First-principles data

compound & system & theory & PE gain (t = 10.19 fs) [eV] & PE gain (t = 21.2 fs) [eV] & PE gain (t = 33.24 fs) [eV] & PE gain (t = 46.35 fs) [eV] & PE gain (t = 61.75 fs) [eV] & PE gain (t = 85.95 fs) [eV] \\
\hline
initially bare Al(111), then modified (added H: 3.6 per nm²) & recoil ejection of AlH from the surface, kick along the outward normal to the group AlH as a whole, which has 6 Al-Al bonds to the surface and whose Al lies 1.61 Å below the highest atom, 0.83 nm² cell at 0 K, one trajectory after a recoil of 3.645 eV & r2SCAN molecular dynamics & 0.08 & 0.43 & 1.11 & 1.87 & 2.52 & 3.01 \\